Computed values

- Cu4YLa (F-43m, no. 216), cell parameters taken from LaYRu4: PBEsol+SOC N(E) within ~0.2 eV of EF 1.042 states/eV per atom
- RhPt3 (P4/mmm): SCAN+rVV10 N(E) within ~0.2 eV of EF 1.676 states/eV per atom
- YNa2Ba (P4/mmm, no. 123): hybrid DFT (HSE06) (remark: doubtful: it relaxed to a cell whose proportions differ from the given one's by over 8%) N(E) within ~0.2 eV of EF 1.028 states/eV per atom, average Fermi velocity 2.811 10⁵ m/s
- Pt6Y2B (Fm-3m, no. 225): DFT (r2SCAN) N(E) within ~0.2 eV of EF 0.623 states/eV per atom
- TaHf2Se4Te2 (P3m1, no. 156), +1% [1-100] uniaxial strain, lateral dimensions fixed: r²SCAN+D3(BJ)-ATM N(E) within ~0.2 eV of EF 0.352 states/eV per atom, E(ε) − E(0) 0.895 meV atom⁻¹, axial stress under uniaxial loading (tensile positive) 1.084 GPa
- TiVSiC3 (P3m1, no. 156), under an applied pressure of 6 GPa: r²SCAN+D3(BJ)-ATM N(E) within ~0.2 eV of EF 0.388 states/eV per atom
- Mo3Ta2C2N3 (P-6m2, no. 187): PBEsol+SOC N(E) within ~0.2 eV of EF 0.295 states/eV per atom
- PtNiCu2Al4 (Pmmm): HISS N(E) within ~0.2 eV of EF 0.178 states/eV per atom
- IrHfGe (P-6m2, no. 187): vdW-DF-cx N(E) within ~0.2 eV of EF 0.649 states/eV per atom, average Fermi velocity 4.372 10⁵ m/s
- NiScC2 (Amm2, no. 38): DFT (LDA) N(E) within ~0.2 eV of EF 0.356 states/eV per atom, average Fermi velocity 3.058 10⁵ m/s, Voigt–Reuss–Hill shear modulus 113.1 GPa, Young's modulus (Voigt–Reuss–Hill average) 285.7 GPa, Poisson's ratio from the Hill-averaged bulk and shear moduli 0.263, longitudinal wave velocity of the polycrystalline aggregate 8.166 km s⁻¹
- PdCd (Pm-3m), on the lattice of PdIn: AM05 N(E) within ~0.2 eV of EF 0.408 states/eV per atom
- Ge2SSe2Te (P3m1): r²SCAN+rVV10 N(E) within ~0.2 eV of EF 0.322 states/eV per atom
- Zn6InSn (P-6m2): v2-sregTM (remark: doubtful) N(E) within ~0.2 eV of EF 0.346 states/eV per atom
- MoRu4Nb3 (P4/mmm, no. 123), cell parameters taken from Nb3W4Mo: DFT (r2SCAN) N(E) within ~0.2 eV of EF 1.511 states/eV per atom
- ZrHfNbN3 (P3m1): vdW-DF3-opt1 N(E) within ~0.2 eV of EF 0.348 states/eV per atom
- BiAg3 (Pmmn, no. 59), cell parameters taken from Ag3Sb: r²SCAN-L N(E) within ~0.2 eV of EF 0.280 states/eV per atom
- Ti2O3 (Immm, no. 71): vdW-DF3-opt2 N(E) within ~0.2 eV of EF 0.496 states/eV per atom
- MgGa3 (Pm-3m): SCAN N(E) within ~0.2 eV of EF 0.326 states/eV per atom
- V2ScN3 (Immm, no. 71): DFT (r2SCAN) N(E) within ~0.2 eV of EF 0.605 states/eV per atom, Drude ħω_p (rms average over x, y and z) 4.787 eV, ρ × λ (directional average) 8.300 10⁻¹⁶ Ω m²
- NbW2 (Cmmm, no. 65): DFT (PBEsol) N(E) within ~0.2 eV of EF 0.436 states/eV per atom, Drude ħω_p (rms average over x, y and z) 7.566 eV, ρ × λ (directional average) 8.013 10⁻¹⁶ Ω m²
- Sc2HfN (Immm), +2.4% biaxial strain in the (001) plane: DFT (LDA) N(E) within ~0.2 eV of EF 0.910 states/eV per atom, average Fermi velocity 2.589 10⁵ m/s
- LaPdMnGe2 (I-4m2), at 20 GPa: PBEsol+SOC N(E) within ~0.2 eV of EF 0.780 states/eV per atom, maximum atom-resolved spin moment 2.830 Bohr magnetons, largest absolute orbital contribution to an atom's magnetic moment 0.005 Bohr magnetons
- SnRuNb6 (Pm-3, no. 200): OFR2 N(E) within ~0.2 eV of EF 0.848 states/eV per atom
- Ba3InO (Pm-3m), +3% biaxial strain in the (001) plane, other dimensions held: BLYP N(E) within ~0.2 eV of EF 1.012 states/eV per atom, ⟨σ∥⟩ (tension positive) 1.716 GPa
- AlPd2Ta (P4/mmm, no. 123), +1% biaxial strain parallel to (001): MS2 N(E) within ~0.2 eV of EF 0.626 states/eV per atom, average Fermi velocity 5.275 10⁵ m/s
- L12 Rh3Ti, +3% [001] uniaxial strain, lateral dimensions fixed: optB88-vdW N(E) within ~0.2 eV of EF 1.003 states/eV per atom, average Fermi velocity 3.823 10⁵ m/s, E(ε) − E(0) 13.04 meV atom⁻¹, axial stress under uniaxial loading (tensile positive) 9.780 GPa
- CoGe (P6/mmm, no. 191): hybrid DFT (HSE06) N(E) within ~0.2 eV of EF 0.230 states/eV per atom
- Sc2CdGa (Fm-3m): DFT (r2SCAN) N(E) within ~0.2 eV of EF 0.720 states/eV per atom, average Fermi velocity 3.052 10⁵ m/s
- NbZrSc2Ge2 (P-4m2, no. 115): DFT (r2SCAN) N(E) within ~0.2 eV of EF 0.718 states/eV per atom
- Mo3ZrCN3 (Amm2, no. 38): DFT (LDA) N(E) within ~0.2 eV of EF 0.531 states/eV per atom
- Bi2PbIn2 (C2/m, no. 12): BLYP (remark: doubtful) N(E) within ~0.2 eV of EF 0.373 states/eV per atom
- PdLa2Si3 (Pmm2, no. 25), +3% biaxial strain parallel to (001): optB88-vdW N(E) within ~0.2 eV of EF 0.462 states/eV per atom